{"compound": "LiNa5F6", "space_group": "No. 12", "system": "-1% uniaxial deformation along [100]", "method": "PET-MAD-S 1.6 (machine-learned potential)", "V/N [Å^3/atom]": 11.4}
{"compound": "TiScO3", "space_group": "No. 167", "method": "PBEsol", "remark": "without LO-TO splitting", "maximum zone-center phonon frequency (no LO-TO splitting) [cm-1]": 604}
{"compound": "VWN2", "space_group": "Pmm2", "method": "LDA", "density of states within about 0.2 eV of the Fermi energy [states/eV per atom]": 0.444, "Fermi-surface average of v_F [10⁵ m/s]": 4.074}
{"compound": "InSbSTe2", "system": "atomically thin sheet", "method": "revPBE+D3(BJ)", "remark": "without LO-TO splitting", "maximum zone-center phonon frequency (no LO-TO splitting) [cm-1]": 248}
{"compound": "Ga6P3AsSb2", "space_group": "No. 6", "method": "SevenNet-0 (machine-learned potential)", "Θ_D (elastic) [K]": 249.6}
{"compound": "BiSc2F9", "space_group": "Cmmm", "method": "PET-MAD-S 1.6 (machine-learned potential)", "formation energy from the elements [eV per atom]": -3.65}
{"compound": "CdI2-type HfS2", "method": "vdW-DF-cx", "C33 [GPa]": 40.96, "C44 [GPa]": 12.50, "VRH Poisson's ratio": 0.203}
{"compound": "ZnCd2S2Se", "space_group": "No. 119", "system": "ε_biax = -0.5% in the (001) plane", "method": "LDA", "lowest zone-center optical phonon frequency (negative if imaginary) [cm-1]": 37.72}